First-principles data

formula & symmetry & functional & shear modulus [GPa] & Young's modulus [GPa] \\
\hline
Be2BCN & Pmmn & r²SCAN & 159 & 373 \\
ZnBe3WN4 & R3m & r²SCAN & 143 & 360 \\
Mn3Al4Si2 & C2 & r²SCAN & 85 & 194 \\
Ca2LaTi2N5 & I4/mmm & r²SCAN & 51.4 & 138 \\
Sc6Os7Al16 & Fm-3m & r²SCAN & 86 & 217 \\
LiSc2O3 & C2/m & r²SCAN & 99 & 244 \\
SiI4 & Pbcn & r²SCAN & 2 & 4 \\
Ba2CuSbO6 & Fm-3m & r²SCAN+U & 78 & 196 \\
CdI2Cl3 & P-1 & r²SCAN+rVV10 & 6 & 15 \\
MgReN3 & C2/c & r²SCAN & 15 & 38 \\
SiB2CS2 & P3m1 & r²SCAN+rVV10 & 58 & 139 \\
Cs4Li2Cu5AlF24 & P2/m & r²SCAN+U & 30 & 76 \\
FeCoNi2B2 & Fmm2 & r²SCAN & 116 & 304 \\
ScSiSe & P-3m1 & r²SCAN+rVV10 & 17 & 46 \\
Ac8Ru4O19 & P-4 & r²SCAN & 50 & 131 \\
Pb2SbBr & R-3m & r²SCAN+rVV10 & 19 & 50 \\